Calculated properties

Q: What does ωB97X-D3(BJ) give for the gas-phase conversion of Sn(CH$_{3}$)$_{4}$ to Sn(CH$_{3}$)$_{3}$(PH$_{2}$) via protonolysis by PH$_{3}$ with release of CH$_{4}$?
A: The Sn–P internuclear separation for the new bond in the first-listed product is 2.49 Å, the Sn–P Mayer bond order in the first product (new bond) is 0.96, the Hirshfeld charge q(Sn) in the first product is 0.46 e, the r_H–C (new bond in product 2) is 1.10 Å and the Mayer bond order of the new H-C bond in the second product is 1.00.